r²SCAN+rVV10 predicts that the etch step (*Ge)GeF3 + H2O(g) → *GeH + GeF3(OH)(g) (H2O breaking the last Ge-Ge back bond; once the site has reacted with 2 F2) on Ge(110), with one F on each top Ge atom (1.36 nm² cell) (remark: not checked against measurements) has a binding energy of the reactant to the surface (negative if bound) of -0.81 eV.
rev-vdW-DF2//r²SCAN+rVV10 predicts that the reaction O-AlMe2* + H2O2 → O-AlMe(OMe)* + H2O (oxidant's insertion; following O-H* + AlMe3 → O-AlMe2* + CH4; the grafted Al is bonded to one O and one OH of the surface) on α-cristobalite SiO2(101) with a single-silanol density of 4.9 nm⁻² (1.63 nm² supercell) (remark: not checked against measurements) has an initial-state adsorption energy ΔE_ads (negative if energetically favourable) of -0.82 eV, a ΔE_rxn (separated reactants → separated products) of -4.17 eV, a reaction energy ΔEr before product desorption, referenced to the separated reactants of -4.73 eV and a desorption energy of the gas-phase product of 0.56 eV.
r²SCAN+rVV10 gives the reaction N2H4(g) → NH2* + NH2* (dissociative adsorption; NH2 goes to the Al atom and NH2 to the N atom) at two bonded surface atoms (bare Al and bare N) on AlN(10-10) surface without adsorbates (1.23 nm² surface cell) (remark: not checked against measurements) a binding energy before reaction (negative if bound) of -2.71 eV and a product energy referenced to the separated reactants, at the energetically preferred site found of -3.23 eV.
r²SCAN+rVV10 predicts that the reaction H2O → OH* + H* (dissociative adsorption) on clean anatase TiO2(101) (1.16 nm² supercell) (remark: not checked against measurements) has an initial-state adsorption energy ΔE_ads (negative if energetically favourable) of -1.05 eV, an E(product) − E(separated reactants) of -0.66 eV and a ΔE from isolated reactants to the product in its lowest-energy configuration found of -0.72 eV.
rev-vdW-DF2//r²SCAN+rVV10 gives the etch step SF4(g) → F (on 1 Ni) + SF3 (on 2 Ni and 1 O), with the surface's Ni-O parted (SF4 breaking its S-F bond) on bare NiO(100) (1.38 nm² cell) (remark: not checked against measurements; no Hubbard U; the adsorbed state is a chemically bound adduct; the path starts from an adduct) an initial-state adsorption energy E_ads (negative values indicate binding) of -0.83 eV.
rev-vdW-DF2//r²SCAN+rVV10 gives the etch step SF6(g) → 2 F (each on 2 Sr) + SF4 (on 1 Sr), where the SF4 is held only through its F, with no bond from its S to the surface (SF6 breaking its S-F bond) on tetragonal SrTiO3(001) exposing a bare SrO surface plane (1.21 nm² surface cell) (remark: not checked against measurements) an initial-state adsorption energy E_ads (negative values indicate binding) of -0.20 eV and an energy of the product relative to the separated reactants of -1.27 eV.
rev-vdW-DF2//r²SCAN+rVV10 gives the reaction Si-H* + Ti(NMe2)4 → Si-NMe2* + TiH(NMe2)3 (ligand's swap with surface hydrogen) on Si(100)-(2×1), with one H on each dimer atom (1.18 nm² cell) (remark: not checked against measurements) an initial-state adsorption energy ΔE_ads (negative if energetically favourable) of -0.66 eV, a ΔE_rxn (separated reactants → separated products) of 0.44 eV, a reaction energy ΔEr before product desorption, referenced to the separated reactants of -0.14 eV and a desorption energy of the gas-phase product of 0.58 eV.
RPBE//r²SCAN+rVV10 predicts that the ligand transfer F* + TiCl4 → Cl* + TiFCl3, which hands Cl to a top Y atom (originally bonded to 3 O and 3 F) on fluorinated (111) facet of bixbyite Y2O3 carrying 3.1 F per square nanometre (1.94 nm² surface cell) (remark: not checked against measurements; the reagent may bind far more strongly at the surface's O) has an initial-state adsorption energy E_ads (negative values indicate binding) of -0.75 eV.
RPBE//r²SCAN+rVV10 predicts that the ligand transfer F* + Al(C2H5)3 → C2H5* + AlF(C2H5)2, which hands C2H5 to a top Al atom (originally bonded to 2 O and 2 F) on α-Al2O3(0001) slab with a fluorinated surface holding 10.2 F per nm² (1.37 nm² surface cell) (remark: not checked against measurements; the starting site has a lower form) has an initial-state adsorption energy E_ads (negative values indicate binding) of 0.30 eV, a ΔE_rxn (separated reactants → separated products) of -0.34 eV, a ΔE from separated reactants to adsorbed products, prior to desorption of -0.08 eV and a product desorption energy of -0.26 eV.
ωB97M-V//r²SCAN+rVV10 predicts that the etch step (*Ge)(*Si)SiCl2 + Cl2(g) → (*Ge)SiCl3 + *SiCl (Cl2 breaking the Si-Si back bond; once the site has reacted with 1 Cl2) on Cl-terminated Si0.5Ge0.5(100)-(2×1) surface with one Cl per dimer atom (1.22 nm² surface cell) (remark: not checked against measurements; includes the strain of a crowded layer; one random arrangement of the alloy) has an initial-state adsorption energy E_ads (negative values indicate binding) of -0.19 eV and an energy of the product relative to the separated reactants of -3.06 eV.
r²SCAN+rVV10 gives the reaction SiH3(NiPr2) → SiH3* + NiPr2* (dissociative adsorption) on bare GaN(10-10) (0.99 nm² supercell) (remark: not checked against measurements) an initial-state adsorption energy ΔE_ads (negative if energetically favourable) of -1.43 eV.
RPBE//r²SCAN+rVV10 predicts that the reaction AlMe3 → AlMe2* + Me* (dissociative adsorption) on clean wurtzite ZnO(10-10) surface (1.34 nm² surface cell) (remark: not checked against measurements) has a binding energy before reaction (negative if bound) of -1.17 eV, an E(product) − E(separated reactants) of 0.23 eV and a product energy referenced to the separated reactants, at the energetically preferred site found of -1.51 eV.
RPBE//r²SCAN+rVV10 predicts that the reaction AlMe3 → AlMe2* + Me* (dissociative adsorption) on bare Ag(111) (1.15 nm² cell) (remark: not checked against measurements) has a binding energy before reaction (negative if bound) of 0.39 eV and an E(product) − E(separated reactants) of 1.10 eV.
HSE06-D3(BJ)//r²SCAN+rVV10 gives the reaction GaCl3(g) → GaCl2* + Cl* (dissociative adsorption; GaCl2 goes to the As atom and Cl to the Ga atom) at two bonded surface atoms (bare Ga and bare As) on GaAs(110) surface without adsorbates (1.35 nm² surface cell) (remark: not checked against measurements) a binding energy before reaction (negative if bound) of -2.49 eV and an E(product) − E(separated reactants) of -2.03 eV.
HSE06-D3(BJ)//r²SCAN+rVV10 gives the reaction AlMe3 → AlMe2* + Me* (dissociative adsorption) on bare monoclinic WO3(001) (1.08 nm² cell) (remark: not checked against measurements; charge probably enters the slab's conduction band, so it's sensitive to the k-mesh and method) a binding energy before reaction (negative if bound) of -1.12 eV.
RPBE//r²SCAN+rVV10 predicts that the ligand transfer F* + SOCl2 → Cl* + SOFCl, which hands Cl to a top Al atom (originally bonded to 5 F) on α-AlF3(01-12) at the pentacoordinated surface site (1.92 nm² surface cell) (remark: not checked against measurements) has an initial-state adsorption energy E_ads (negative values indicate binding) of -0.37 eV and a ΔE from separated reactants to adsorbed products, prior to desorption of 0.94 eV.